Calculated properties

## low-density a-InGaZnO4 (ρ = 5.24 g/cm³), hydroxyl's O at an O vacancy holding two H (charge +2)
HSE06 ΔSCF on r2SCAN geometries results
remark: a learned potential made the glass; some sites include a lasting rearrangement of the glass
dispersion (1 s.d.) of oxygen 1s core-level shifts among 8 sites: 0.53 eV